Σ13[001](320) symmetrical tilt grain boundary in FCC copper; GGA-PBEsol (remark: the same calculation in r2SCAN missed its lab check); GB energy: 0.883 J m-2
the Σ67 (776)[1-10] symmetric tilt grain boundary in bcc W; RPBE (remark: the same calculation in r2SCAN missed its lab check); GB energy: 2.410 J m-2
Σ49 (9-14)[11-2] symmetric tilt grain boundary in bcc Mo; GGA-PBEsol (remark: the same calculation in r2SCAN missed its lab check); GB energy: 2.277 J m-2
Σ75 (7-51)[11-2] symmetric tilt grain boundary in fcc Rh; RPBE (remark: the same calculation in r2SCAN missed its lab check); GB energy: 1.237 J m-2